Computed values

K2(NO2)(NO3) (space group P1), gap: G0W0 by the Bethe-Salpeter equation (on r²SCAN's bands, from G0W0's gap) → calculated photon energy of the first bright exciton (counted from G0W0's gap) 5.92 eV
Cs₆SiTeF₈ (space group #225), gap: G0W0 by the Bethe-Salpeter equation (on r²SCAN's bands, from G0W0's gap) → calculated photon energy of the first bright exciton (counted from G0W0's gap) 4.35 eV